{"formula": "HF on the (111) surface of rhodium precovered with 6.0 nitrogen atoms per nm²", "case": "cell cross-section 1.01 nm^2", "xc": "rev-vdW-DF2", "remark": "this method missed its lab check on clean surfaces; the layer rearranges into a lower form than its reference", "adsorption energy (negative if bound) [eV]": -0.22, "change in adsorption energy from the clean surface (positive if weaker) [eV]": -0.03}
{"formula": "amorphous SiO2 with one OH group to six Si (modelled as Si36O75H6)", "case": "reaction Si-OH + H2O → Si-OH + H2O of one molecule with one Si-OH bond, at one 1.62 Å bond picked as typical, with the attacked Si bonded to 4 O, and the leaving O to 1 H and 1 Si at an angle of 118° to the bond", "xc": "transition-state theory on r²SCAN+rVV10", "remark": "not checked against measurements; the glass is a bond-switching model; may be several orders of magnitude too high; the highest of 2 saddles; no tunnelling or back reaction", "log10 of the rate constant in s⁻¹ (once the molecule is beside the bond, 25 °C)": -10.8, "log10 of the rate per bond in s⁻¹ (in equilibrium with the gas at 1 bar, 25 °C)": -11.2}
{"formula": "Co atom at an interstitial site inside a suspended 2H-WS2 monolayer", "xc": "r²SCAN+rVV10", "remark": "the same atoms are lower as another defect; not checked against measurements", "binding energy of the free neutral atom to the sheet (positive if bound) [eV]": -0.80}
{"formula": "diamond cubic Si", "sg": "Fd-3m", "case": "interstitial Mo, in its lowest form at each charge", "xc": "DD-r²SCAN", "isotropic principal value of the elastic dipole (positive if it expands the crystal) (charge 0) [eV]": 1.9}
{"formula": "hydroxylated MgO(111) with 13.1 μ-OH per nm²", "case": "reaction O-H* + O-Mg(C5H5)* → (O)2Mg* + CpH (later ligand exchange; following O-H* + MgCp2 → O-Mg(C5H5)* + CpH; the grafted Mg is bonded to one O and two OH of the surface), periodic surface cell, 0.91 nm²", "xc": "HSE06-D3(BJ)//r²SCAN+rVV10", "remark": "not checked against measurements", "reaction energy (to the separated products) [eV]": 2.80}
{"formula": "cubic Li2Pd3B (lithium palladium boride)", "sg": "P4332, cubic", "case": "r2SCAN-relaxed structure", "xc": "LAK + Boltzmann transport with a constant mean free path", "remark": "the same calculation in r2SCAN missed its lab check", "ordinary weak-field Hall coefficient at 295 K (negative if electron-like) [×10⁻¹⁰ m³/C]": -6.70}
{"formula": "amorphous indium zinc oxide (In:Zn = 2:1 in atomic ratio) with interstitial hydrogen", "case": "charge state -1, H bonded to two In atoms (1.81 and 1.82 Å), closest O 2.50 Å away from H", "xc": "DFT (r2SCAN)", "remark": "a learned potential made the glass; this method's wavenumbers just missed their lab check", "highest harmonic wavenumber of H [cm-1]": 1842, "Bader charge of H [e]": -0.43}
{"formula": "amorphous In-Ga-Zn-O (In:Ga:Zn = 4:1:1)", "case": "O atom (neighbours Ga at 1.90 Å (which has 6 O), Zn at 1.96 Å (5 O), In at 2.02 Å (5 O); 3.18 Å from the defect) at an O vacancy (charge +2; the missing O was bonded to 3 In and 1 Zn; nearest metals In at 2.4 Å, In at 2.6 Å, Zn at 2.6 Å, In at 2.7 Å and In at 3.3 Å)", "xc": "HSE06 on r²SCAN geometries", "remark": "such values missed their lab check; a learned potential made the glass", "quadrupole coupling C_Q of ¹⁷O [MHz]": -5.30, "field-gradient asymmetry η": 0.81}
{"formula": "rhombohedral GeTe", "case": "Y at the Ge position (YGe)", "xc": "DD-RSH-CAM + a hydrogenic model with r²SCAN's band mass", "remark": "spin-orbit coupling matters here, and is left out; this method missed its lab check", "transition level above valence band (+1/0) [eV]": 0.55, "transition level below conduction band (+1/0) [eV]": 0.00}
{"formula": "rhombohedral ZnInGaO4 (zinc indium gallium oxide)", "sg": "R3m, rhombohedral", "case": "F at the O position (FO), ordered crystal model, O site in a 1 Ga/3 Zn coordination shell, defect charge q = +1, N_def = 1×10^20 cm^-3, phonon-electron scattering omitted", "xc": "HSE06 (partly with r²SCAN force constants) + T-matrix and Boltzmann transport", "remark": "the same calculation in r2SCAN missed its lab check on dopants that give free carriers; the defect's scattering is probably a little low; the real, disordered material conducts heat much less well", "mean phonon-defect scattering rate (0.5 THz) [ns⁻¹]": 0.016, "mean phonon-defect scattering rate (1 THz) [ns⁻¹]": 0.32, "mean phonon-defect scattering rate (1.5 THz) [ns⁻¹]": 2.9, "mean phonon-defect scattering rate (2 THz) [ns⁻¹]": 38, "mean phonon-defect scattering rate (3 THz) [ns⁻¹]": 37, "mean phonon-defect scattering rate (4 THz) [ns⁻¹]": 39}
{"formula": "non-crystalline Al2O3 with 7.2 surface OH groups per square nanometer", "case": "reaction B2H6 → B2H6* (in which its B-H bond parts), 1.11 nm² surface unit cell, gas-phase pressure of 10 Pa", "xc": "transition-state theory on optB88-vdW//r²SCAN+rVV10", "remark": "r2SCAN+rVV10 missed its lab check on sticking probabilities; includes a surface proton's move; one patch of a glass that a learned potential made; the slab has a lower form; with estimated vibrations", "Arrhenius activation energy of the reaction from the adsorbed state (250 °C) [eV]": 0.42, "log10 of the rate constant of the reaction from the adsorbed state in s⁻¹ (250 °C)": 7.9, "log10 of the forward rate per site in s⁻¹, ignoring the reverse reaction (250 °C)": 1.8}
{"formula": "Cu2O(100) with 5.6 bridging OH per nm² (a model of copper's native oxide)", "case": "reaction O-H* + Ru(tmm)(CO)3 → O-Ru(CO)3(tmm·H)* (Ru(tmm)(CO)3 = tricarbonyl(trimethylenemethane)ruthenium) at a full inhibitor layer of butylphosphonic acid (bound by BuPO3H2 + OH* → PC4H10O3* + H2O; 5.6 per nm²), less one molecule per cell,, 1.43 nm² cell, gas at 10 Pa", "xc": "transition-state theory on HSE06-D3(BJ)//r²SCAN+rVV10", "remark": "not checked against measurements; from a constrained structure, not a true saddle; the final products' energy is unknown; the reference layer relaxed to a lower form; with estimated vibrations", "log10 of the net rate per site in s⁻¹, ignoring competing reactions (150 °C)": -60.4, "log10 of the net rate per site in s⁻¹, ignoring competing reactions (250 °C)": -49.0, "log10 of the net rate per site in s⁻¹, ignoring competing reactions (350 °C)": -41.3}
{"formula": "rupture of the silicon–carbon bond of the low-k organosilicate model compound Si(OH)3-CH3 by the combined action of HF and H3O⁺ in an aqueous medium", "case": "3 further explicit waters, etchant at 1 mol/L, its parts already together, an alternative to the lowest path found, dissociative path", "xc": "LC-ωPBE-D3(BJ)/SMD//B3LYP-D4", "remark": "this method missed its lab check", "Gibbs energy barrier at 25 °C (largest rise from the reactants or any minimum reached first) [kJ/mol]": 171.0}
{"formula": "α-In2Se3-type Ga2Se3 monolayer", "case": "-4% in-plane biaxial strain, coherent polarization reversal, lattice parameters held fixed", "xc": "r²SCAN+rVV10", "remark": "not checked against measurements", "switching barrier [meV per 5-atom cell]": 102.79}
{"formula": "amorphous In-Ga-Zn-O (In:Ga:Zn = 5:1:6)", "case": "In atom (bonded to 5 O; 4.00 Å from the defect) at an O vacancy holding one H (charge -1; as H on metal; the missing O was bonded to 1 In, 1 Ga and 1 Zn; nearest metals Ga at 1.8 Å, Zn at 2.1 Å, In at 2.7 Å, In at 3.0 Å and Zn at 3.0 Å)", "xc": "LAK on r²SCAN geometries", "remark": "such values missed their lab check, which had only other elements; a learned potential made the glass; it may ionize in a larger cell; metals trap two of the electrons, and in HSE06 such forms are almost never as stable as charge +1; includes a lasting rearrangement of the glass", "quadrupole coupling C_Q of ¹¹⁵In [MHz]": 297}
{"formula": "perovskite-phase SrTiO3 with Hf occupying 1 of the Ti sites in 4 formula units", "case": "epitaxial (111) film, misfit strain -2%, P1 symmetry, a ≤ b ≤ c in pseudocubic notation", "xc": "DFT (LDA)", "remark": "not checked against measurements; for one orientation of the dopants", "lattice constant a [Å]": 3.853, "lattice constant b [Å]": 3.869, "lattice constant c [Å]": 3.895, "volume per formula unit [Å³]": 57.99, "mean bond angle at the anions that join octahedra [degrees]": 165.0, "largest deviation of a cell angle from 90° [degrees]": 1.7}